Q: What does DFT (PBE) give for a 2D sheet of As4P3Br3 (remark: doubtful)?
A: The IP is 5.40 eV.

Task: estimate the DFT (PBE) result for a sheet of SnGeSeTe (Pmc21) (3 layers) (remark: doubtful).
Answer: IP 4.16 eV

Task: estimate the RPBE result for the (11-20) surface of CaPbTe2 (R-3m) (6.8 Å film).
Answer: IP 4.04 eV

Task: estimate the DFT (PBE) result for the (10-10) surface plane of wurtzite GeC (H-terminated 8.4 Å slab).
Answer: IP 4.45 eV

Q: What does HSE06@PBE give for a 2D sheet of orthorhombic BN (Fmm2) (2-layer stack)?
A: The IP is 6.55 eV.

Q: What does DFT (PBEsol) give for the (001) surface of rutile GeO2 (P42/mnm) (4.3 Å film)?
A: The IP is 6.91 eV.

Q: What does DFT-LDA give for the (001) surface of CoSbS (P213) (11.5 Å film)?
A: The IP is 4.79 eV.

Q: What does DFT (PBEsol) give for the (100) surface plane of tetragonal Mg4CdS5 (I-4m2) (6.0 Å thick)?
A: The IP is 6.01 eV.